DFT results

| Formula | Space group | Theory | Result |
|---|---|---|---|
| W2Mo4C5Si | P3m1 | r2SCAN | lattice parameter along the a axis 2.929 Å; unit-cell parameter c 17.87 Å |
| monoclinic RuCu5 | Pm, monoclinic | LDA | density of states within about 0.4 eV of the Fermi energy 0.528 states/eV per atom |